compound	symmetry	case	method	remark	result
lithium hexathiohypodiphosphate (Li$_{4}$P$_{2}$S$_{6}$)	P-3m1	Se$_{\mathrm{S}}$, most favourable growth environment for this defect, position 6i, (x, y, z) = (0.23, 0.77, 0.24)	r²SCAN with HSE06 band edges	further charges may be stable	ΔE$_{f}$(q = +1) with the Fermi energy at the VBM -0.21 eV; ΔE$_{f}$(q = 0) with the Fermi energy at the VBM 0.09 eV
Y4Ti3GeO14	R-3m	N on O's site, site 18h at 0.14 0.86 0.69, in the growth that favours it most	r²SCAN with HSE06 band edges	-	ΔE$_{f}$(q = +3) with the Fermi energy at the VBM -2.36 eV; ΔE$_{f}$(q = +2) with the Fermi energy at the VBM -0.75 eV; ΔE$_{f}$(q = 0) with the Fermi energy at the VBM 3.44 eV; ΔE$_{f}$(q = -1) with the Fermi energy at the VBM 4.89 eV